Q: What does G0W0 with spin-orbit coupling give for triclinic ordered Ga₀.₅Al₁.₅Te₃ (space group P1)?
A: The calculated energy band gap is 1.9 eV.

Q: What does r2SCAN+U give for rhombohedral Sc₃MoO₆ (space group R3̄)?
A: The atomic volume is 12 A^3/atom.

Q: What does r2SCAN+rVV10 give for KSc8B12 (space group Pmma)?
A: The formation energy is -0.7 eV atom⁻¹.

Q: What does r²SCAN give for monoclinic Y₂MgPdO₆ (space group P2₁/c)?
A: The net magnetization is 0.0 μ_B/atom.

Task: estimate the GGA-PBEsol result for cubic Ga₄Si₃P₃N₁₃ (space group P4̄3n).
Answer: net magnetization 0.0 μ_B/atom

Q: What does r2SCAN+U give for CsCu3Co4Ge2O12 (space group C2/m)?
A: The formation energy is -1.4 eV atom⁻¹.

Task: estimate the r²SCAN result for the (310) surface of UB4O8 (space group C2/c).
Answer: surface energy γ 0.8 J m⁻²

Task: estimate the r2SCAN+rVV10 result for rhombohedral Zr₃Ti₃ZnSb (space group R3).
Answer: volumetric mass density 6.55 g/cm³, signed distance to the hull of all other phases (positive above) 134 meV/atom, cohesive energy 4.90 eV atom⁻¹ and DOS(EF) 1.00 per eV per atom

Task: estimate the r2SCAN+rVV10 result for NaLaTi3Bi5 (space group C2/m).
Answer: net magnetization 0.0 μ_B/atom

Q: What does the study of adsorption in HSE06 (starting from r2SCAN+rVV10's structures) give for monoclinic AgMg₃Pd(PO₄)₃ (0 1 0) (space group C2/c)?
A: The energy of adsorption of CO from the Heyd–Scuseria–Ernzerhof (HSE06) functional is -0.26 eV.

Task: estimate the r²SCAN result for orthorhombic GeV₂O₅ (1 0 0) (space group Cmcm).
Answer: surface energy γ 1.0 J m⁻²

Q: What does r2SCAN+rVV10 give for tetragonal GaS (gallium monosulfide) (space group P4₂/m)?
A: The elastic shear modulus is 9 GPa and the E is 23 GPa.

Q: What does r²SCAN give for Fe2NiSi3 (space group Cmmm)?
A: The atomic volume is 11 A^3/atom.

Q: What does r2SCAN+rVV10 give for trigonal SnV₂I₆ (space group P3̄1m)?
A: The formation energy is -0.7 eV atom⁻¹.

Q: What does r2SCAN, quasi-harmonic to first order give for tetragonal ScWMo₂ (space group P4/nmm)?
A: The r2SCAN-calculated average linear thermal expansivity at room temperature is 5.7 10⁻⁶/K, the r2SCAN average linear TEC in the range 300–1000 K is 6.0 10⁻⁶/K, the thermodynamic Gruneisen parameter γth at room temperature from the r2SCAN meta-GGA is 1.08, the isochoric temperature derivative of pressure at room temperature from r2SCAN is 2.40 MPa/K, the axial thermal expansivity along a at room temperature from r²SCAN is 5.2 10⁻⁶/K and the r2SCAN lattice thermal expansion coefficient (1/b)(db/dT) at room temperature is 5.2 10⁻⁶/K.

Task: estimate the HSE result for ZnCl2 (space group P42/mnm).
Answer: calculated minimum direct band gap 4.40 eV

When MgGeO3 (ilmenite, R-3) is measured, the density is 4.97 g/cm³.
Q: What does GGA-PBEsol give for monoclinic MgGeO₃ (magnesium metagermanate) (space group C2/m)?
A: The volumetric mass density is 4.41 g/cm³ and the signed distance to the hull of all other phases (positive above) is 25 meV/atom.

Q: What does r2SCAN+D4 give for rhombohedral Sb₂Te₂S (space group R3̄m)?
A: The energy per unit area required to peel a layer from the bulk is 16.0 meV Å⁻² and the exfoliation energy excluding the vdW contribution is 5.3 meV Å⁻².

Q: What does r2SCAN+rVV10 give for rhombohedral AgNbO₃ (silver metaniobate) (space group R3̄)?
A: The bulk modulus is 114 GPa.

Task: estimate the an estimate of Ce³⁺'s light (r2SCAN+U ΔSCF and a learned potential's force constants) result for monoclinic YAl₂BO₆ (space group P2₁/c).
Answer: estimated ΔE_Stokes(Ce³⁺) 0.91 eV and estimated FWHM of each of the two Ce³⁺ emission bands at room temperature 376 meV

Task: estimate the r²SCAN result for hexagonal ZrNi₅ (space group P6₃mc).
Answer: signed spin polarisation of the current (majority +, minority −) -18 %, lowest Drude plasma frequency in any crystal direction 1.67 eV, largest plasma energy ħω_p along any direction 2.57 eV, ρλ 23.0 10⁻¹⁶ Ω m², (ρλ)_min (best transport axis) 19.1 10⁻¹⁶ Ω m² and resistivity–mean free path product along the least favorable axis 39.1 10⁻¹⁶ Ω m²

Task: estimate the HSE06+D3 result for orthorhombic Rb₂LiGaAs₂ (space group Ibam).
Answer: calculated energy band gap 1.9 eV

Task: estimate the r2SCAN+rVV10 result for hexagonal Rb₂Na (space group P6₃/mmc).
Answer: largest local moment 0.15 Bohr magnetons, saturation magnetization 0.00 T and Fermi-level spin polarization magnitude 0.00 %

Task: estimate the r2SCAN+U result for tetragonal Ba₂BiCoO₆ (space group I4/mmm).
Answer: elastic shear modulus 75 GPa and E 187 GPa

Task: estimate the r²SCAN result for CsPdCu5P2 (space group P4/mmm).
Answer: surface energy γ of the lowest-energy face in its most stable termination 0.33 J m⁻²

Task: estimate the learned potential, on a structure that it relaxed and DFT didn't result for the (001) surface of Ni4Zn3Te (space group P4/nmm) (slab: large).
Answer: hydrogen adsorption energy predicted by a machine-learning interatomic potential on a structure optimised by the potential rather than by DFT 0.08 eV, adsorption energy of OOH predicted by a machine-learned interatomic potential on its own optimized structure, with no DFT optimization 5.01 eV and MLIP-predicted ΔE_H* − ΔE_OOH* on a structure relaxed with the MLIP only -4.93 eV

Q: What does r²SCAN give for tetragonal Ni₃In₂Al₂ (space group I4/mmm)?
A: The net magnetization is 0.0 μ_B/atom.

Task: estimate the HSE result for orthorhombic SnAs (tin monoarsenide) (space group Pbam).
Answer: calculated energy band gap 1.4 eV

Task: estimate the r²SCAN result for monoclinic Hf₁₁Ti₃₅VSi (space group Pm).
Answer: atomic volume 18 A^3/atom

Q: What does r²SCAN give for hexagonal YCoNi₃B (space group P6/mmm) (remark: the magnetic order is undecided)?
A: The largest local moment is 1.85 Bohr magnetons, the saturation magnetization is 0.00 T, the Fermi-level spin polarization magnitude is 0.00 % and the E(lowest non-FM order) − E(FM) is -3 meV per magnetic atom.

Task: estimate the r²SCAN result for the (110) surface of NiSb2 (space group Pnnm) (no spin).
Answer: surface energy γ 0.8 J m⁻²

Q: What does r2SCANh give for tetragonal TiWFe₄Al₂ (space group P4/mmm)?
A: The calculated energy band gap is 0.7 eV.